* Ir2CuZn (P4mm), -1.5% [100] uniaxial strain: r2SCAN meta-GGA density of electronic states g(E) within roughly 0.2 eV on either side of the Fermi level 0.639 states/eV per atom, Fermi velocity averaged over the Fermi surface 3.888 10⁵ m/s, strain energy per atom 2.619 meV atom⁻¹, longitudinal stress in uniaxial tension (+) or compression (−) -4.621 GPa
* Cu2Sn (P4/nmm): MS1 density of electronic states g(E) within roughly 0.2 eV on either side of the Fermi level 0.304 states/eV per atom
* Ta2Nb7 (C2/m): DFT (PBEsol) density of electronic states g(E) within roughly 0.2 eV on either side of the Fermi level 1.448 states/eV per atom
* ZrPdAg (I4mm): r2SCAN meta-GGA density of electronic states g(E) within roughly 0.2 eV on either side of the Fermi level 0.427 states/eV per atom, Fermi velocity averaged over the Fermi surface 4.893 10⁵ m/s, direction-averaged Drude plasma frequency 4.171 eV, basal-plane Drude plasma energy ħω_p 4.316 eV, c-axis Drude plasma frequency 3.867 eV, direction-averaged ρλ 15.76 10⁻¹⁶ Ω m²
* TaNiGa (P-62m): AM05 density of electronic states g(E) within roughly 0.2 eV on either side of the Fermi level 0.474 states/eV per atom
* Al5N3As2 (R3m), same cell size and shape as Ga5N3As2: DFT (PBEsol) density of electronic states g(E) within roughly 0.2 eV on either side of the Fermi level 0.150 states/eV per atom
* Mg5Cu (P-62m): HSE06 hybrid DFT density of electronic states g(E) within roughly 0.2 eV on either side of the Fermi level 0.257 states/eV per atom
* Sc2C (P-3m1): HSE06 hybrid DFT density of electronic states g(E) within roughly 0.2 eV on either side of the Fermi level 0.530 states/eV per atom, Fermi velocity averaged over the Fermi surface 2.731 10⁵ m/s
* SnWS4 (P2/m): r²SCAN+rVV10+SOC density of electronic states g(E) within roughly 0.2 eV on either side of the Fermi level 0.252 states/eV per atom
* MgRh5 (R32), at 12 gigapascals: HSE06 hybrid DFT density of electronic states g(E) within roughly 0.2 eV on either side of the Fermi level 0.872 states/eV per atom
* CoNiCuAl2 (P3m1), strained +4.5% in shear between [0001] and [1-100]: r²SCAN-L density of electronic states g(E) within roughly 0.2 eV on either side of the Fermi level 0.571 states/eV per atom, strain energy per atom 4.037 meV atom⁻¹, shear stress 2.248 GPa
* Y2NiAg (Amm2): AM05 density of electronic states g(E) within roughly 0.2 eV on either side of the Fermi level 0.669 states/eV per atom, Fermi velocity averaged over the Fermi surface 3.866 10⁵ m/s
* Mg5Si (P-62m): HSE06 hybrid DFT (remark: doubtful) density of electronic states g(E) within roughly 0.2 eV on either side of the Fermi level 0.430 states/eV per atom
* Co2AlGe2 (P-3m1), biaxial ε_∥ = +2%, (0001) plane: vdW-DF2 density of electronic states g(E) within roughly 0.2 eV on either side of the Fermi level 0.404 states/eV per atom, strain energy per atom 5.148 meV atom⁻¹, average in-plane stress (tensile positive) 2.822 GPa
* Cu3Au-type TiPt3, +1% [111] uniaxial strain: MGGAC density of electronic states g(E) within roughly 0.2 eV on either side of the Fermi level 0.333 states/eV per atom, Fermi velocity averaged over the Fermi surface 2.844 10⁵ m/s
* TiAgInSn (Pmmm), same cell size and shape as ZrAgInSn: vdW-DF-cx density of electronic states g(E) within roughly 0.2 eV on either side of the Fermi level 0.551 states/eV per atom, Fermi velocity averaged over the Fermi surface 4.191 10⁵ m/s
* Sc4AuIn3 (P4/mmm): HSEsol density of electronic states g(E) within roughly 0.2 eV on either side of the Fermi level 0.512 states/eV per atom
* ScGe (Pnma): HISS density of electronic states g(E) within roughly 0.2 eV on either side of the Fermi level 0.330 states/eV per atom
* NbCu3 (P4/mmm): r2SCAN meta-GGA density of electronic states g(E) within roughly 0.2 eV on either side of the Fermi level 0.502 states/eV per atom, Fermi velocity averaged over the Fermi surface 5.490 10⁵ m/s
* TiAl3-type Pd3In, at 5 gigapascals: HSE06 hybrid DFT density of electronic states g(E) within roughly 0.2 eV on either side of the Fermi level 0.269 states/eV per atom, Fermi velocity averaged over the Fermi surface 9.477 10⁵ m/s
* SrCaLi (P4/nmm): DFT (PBEsol) (remark: doubtful) density of electronic states g(E) within roughly 0.2 eV on either side of the Fermi level 1.036 states/eV per atom
* MgTi2Pt3 (P4/mmm): r2SCAN meta-GGA density of electronic states g(E) within roughly 0.2 eV on either side of the Fermi level 0.792 states/eV per atom
* TiNi2 (Cmcm), +2% uniaxial deformation along [010], cell otherwise fixed: vdW-DF3-opt2 (remark: doubtful: the average over energy may be far from the value at the Fermi level itself, and can even change the other way) density of electronic states g(E) within roughly 0.2 eV on either side of the Fermi level 0.902 states/eV per atom
* SrIrGe2 (R-3m): HSE12s density of electronic states g(E) within roughly 0.2 eV on either side of the Fermi level 0.523 states/eV per atom, Fermi velocity averaged over the Fermi surface 4.797 10⁵ m/s
* Y2AgAuTe (P-6m2), at 6 GPa: r2SCAN meta-GGA density of electronic states g(E) within roughly 0.2 eV on either side of the Fermi level 0.910 states/eV per atom
* ScTiN (P-6m2): MS1 density of electronic states g(E) within roughly 0.2 eV on either side of the Fermi level 0.403 states/eV per atom
* Ti2S (P6_3/mmc): DFT-LDA density of electronic states g(E) within roughly 0.2 eV on either side of the Fermi level 0.667 states/eV per atom
* Hf4ZnAlO2 (P-6m2): SCAN+rVV10 density of electronic states g(E) within roughly 0.2 eV on either side of the Fermi level 0.699 states/eV per atom
* BaMn2Sn2 (I4/mmm): DFT (PBEsol) density of electronic states g(E) within roughly 0.2 eV on either side of the Fermi level 0.408 states/eV per atom, largest local spin magnetic moment μ_spin 3.602 Bohr magnetons
* Ru2ZnAl3 (Cmmm): DFT (PBEsol) density of electronic states g(E) within roughly 0.2 eV on either side of the Fermi level 0.364 states/eV per atom, direction-averaged Drude plasma frequency 4.600 eV, direction-averaged ρλ 13.64 10⁻¹⁶ Ω m²
* Sc2HfAu (P4/mmm), same cell size and shape as Sc2HfCu: HSE06 hybrid DFT density of electronic states g(E) within roughly 0.2 eV on either side of the Fermi level 0.778 states/eV per atom, Fermi velocity averaged over the Fermi surface 3.293 10⁵ m/s
* Mo2Si3C5 (R3m), -1.5% uniaxial deformation along [0001], cell otherwise fixed: vdW-DF3-opt1 density of electronic states g(E) within roughly 0.2 eV on either side of the Fermi level 0.337 states/eV per atom, strain energy per atom 3.933 meV atom⁻¹, longitudinal stress in uniaxial tension (+) or compression (−) -7.126 GPa